r²SCAN predicts that Mn<sub>4</sub>AlSnGe (P4/nmm) has a largest atomic moment of 3.93 μB, a magnetisation of 0.00 T, a size of the spin polarisation at Fermi level of 0.00 % and a lead of parallel spins over the best other order of -73 meV per magnetic atom. r²SCAN gives Na<sub>2</sub>Cu<sub>3</sub>O<sub>4</sub> (Pnma) (remark: the magnetic order is undecided) a largest atomic moment of 0.54 μB, a magnetisation of 0.11 T, a size of the spin polarisation at Fermi level of 71 % and a lead of parallel spins over the best other order of 1 meV per magnetic atom. r²SCAN gives ScZrFe<sub>4</sub> (F-43m) a largest atomic moment of 2.51 μB, a magnetisation of 0.92 T, a size of the spin polarisation at Fermi level of 19 % and a lead of parallel spins over the best other order of 177 meV per magnetic atom. r²SCAN predicts that AgZn<sub>2</sub>F<sub>6</sub> (P2<sub>1</sub>/c) has a largest atomic moment of 0.58 μB, a magnetisation of 0.00 T and a lead of parallel spins over the best other order of -7.5 meV per magnetic atom. r²SCAN predicts that Co<sub>2</sub>AlGe (P-6m2) has a largest atomic moment of 1.09 μB, a magnetisation of 0.00 T, a size of the spin polarisation at Fermi level of 0.00 % and a lead of parallel spins over the best other order of -60 meV per magnetic atom. r2SCAN+U gives TmVO<sub>3</sub> (Pnma) (remark: 4f moments left out) a largest atomic moment of 1.46 μB, a magnetisation of 0.00 T and a lead of parallel spins over the best other order of -26 meV per magnetic atom. When it is measured, the ordered moment is 2.1 μB (distorted perovskite, for Tm, low-temperature saturated moment, 169Tm Moessbauer spectroscopy). r²SCAN predicts that Ag2HfIrO5 (C2/m, monoclinic) (remark: the magnetic order is undecided) has a largest atomic moment of 0.47 μB, a magnetisation of 0.00 T and a lead of parallel spins over the best other order of 0.0 meV per magnetic atom. r²SCAN gives Y2MoO5 (P-1) (remark: the magnetic order is undecided) a largest atomic moment of 0.21 μB, a magnetisation of 0.04 T and a lead of parallel spins over the best other order of -1 meV per magnetic atom.